Q: What does r²SCAN+rVV10 give for KMnSb (P4/nmm)?
A: The net magnetic moment μ is 0.00 Bohr magnetons per atom.

Task: estimate the PBE result for L21 Cu₂MnSn.
Answer: net magnetic moment μ 0.98 Bohr magnetons per atom
In the lab, it shows a saturation moment per atom of 1.02 μB (printed as average moment per Mn atom).

Q: What does r²SCAN+rVV10 give for Rb₂S₂ (P-62m)?
A: The net magnetic moment μ is 0.00 Bohr magnetons per atom.

Task: estimate the r²SCAN result for Cs2MgH4 (Pnma).
Answer: net magnetic moment μ 0.00 Bohr magnetons per atom

Task: estimate the r²SCAN result for KPt₆PbB₂ (P6/mmm).
Answer: net magnetic moment μ 0.00 Bohr magnetons per atom

Q: What does PBE give for Hg₃Se₂Cl₂ (I2₁3)?
A: The net magnetic moment μ is 0.00 Bohr magnetons per atom.

Task: estimate the PBE result for BaPtSi (I41md).
Answer: net magnetic moment μ 0.00 Bohr magnetons per atom

Task: estimate the HSE06 result for Li4SiO4 (P42/nmc).
Answer: net magnetic moment μ 0.00 Bohr magnetons per atom

Q: What does r²SCAN give for LaFeCoSi₂ (I-4m2)?
A: The net magnetic moment μ is 0.00 Bohr magnetons per atom.

Task: estimate the r²SCAN result for ZrFe5 (F-43m).
Answer: net magnetic moment μ 1.95 Bohr magnetons per atom

Q: What does r²SCAN give for Re₂Be₃Si (P6₃/mmc)?
A: The net magnetic moment μ is 0.00 Bohr magnetons per atom.

Task: estimate the r²SCAN result for LiMn2Al (Fm-3m).
Answer: net magnetic moment μ 0.00 Bohr magnetons per atom

Task: estimate the r²SCAN+U result for Ca₂VO₄ (P2₁/c) (remark: the magnetic order is undecided).
Answer: net magnetic moment μ 0.14 Bohr magnetons per atom

Task: estimate the PBE result for LiGd2SbO6 (P21/c).
Answer: net magnetic moment μ 0.00 Bohr magnetons per atom

Task: estimate the r²SCAN+rVV10 result for KCuCl2 (C2/m).
Answer: net magnetic moment μ 0.00 Bohr magnetons per atom

Q: What does r²SCAN+rVV10 give for BaBe₂P₂ (I4/mmm)?
A: The net magnetic moment μ is 0.00 Bohr magnetons per atom.

Q: What does HSE06 give for NaLiLu2O4 (R3m)?
A: The net magnetic moment μ is 0.00 Bohr magnetons per atom.

Task: estimate the r²SCAN+rVV10 result for KTl3Cl4 (Pm-3m).
Answer: net magnetic moment μ 0.00 Bohr magnetons per atom

Q: What does r²SCAN+rVV10 give for cubic CsPbF₃ (Pm-3m)?
A: The net magnetic moment μ is 0.00 Bohr magnetons per atom.

Q: What does r²SCAN give for Y3Mg2Sn3 (P63/mcm)?
A: The net magnetic moment μ is 0.11 Bohr magnetons per atom.

Task: estimate the r²SCAN result for CaCu₂MgN₂ (P-4m2).
Answer: net magnetic moment μ 0.00 Bohr magnetons per atom

Task: estimate the r²SCAN result for MnRuBr₅ (Cm).
Answer: net magnetic moment μ 0.00 Bohr magnetons per atom

Task: estimate the r²SCAN result for CeNiBi (F-43m) (remark: the magnetic order is undecided).
Answer: net magnetic moment μ 0.33 Bohr magnetons per atom

Q: What does r²SCAN give for ThCl₂F₂ (C2/m)?
A: The net magnetic moment μ is 0.00 Bohr magnetons per atom.

Task: estimate the r²SCAN+U result for Rb2MnPdCl6 (P4/mmm).
Answer: net magnetic moment μ 0.00 Bohr magnetons per atom

Task: estimate the r²SCAN+rVV10 result for RbNbO3 (Imma).
Answer: net magnetic moment μ 0.00 Bohr magnetons per atom

Q: What does r²SCAN give for ThPaPt₂P₂ (P-6m2)?
A: The net magnetic moment μ is 0.00 Bohr magnetons per atom.

Q: What does r²SCAN give for PaO₂Cl (P-3m1)?
A: The net magnetic moment μ is 0.00 Bohr magnetons per atom.

Q: What does r²SCAN give for LaNbO3 (Pnma)?
A: The net magnetic moment μ is 0.00 Bohr magnetons per atom.

Q: What does r²SCAN+rVV10 give for Cr₃TiO₆ (P1) (remark: the magnetic order is undecided)?
A: The net magnetic moment μ is 0.20 Bohr magnetons per atom.

Task: estimate the PBE result for BiBr₂Cl (Imma).
Answer: net magnetic moment μ 0.00 Bohr magnetons per atom

Q: What does r²SCAN give for Li₂VRhAs₂ (P-4m2)?
A: The net magnetic moment μ is 0.00 Bohr magnetons per atom.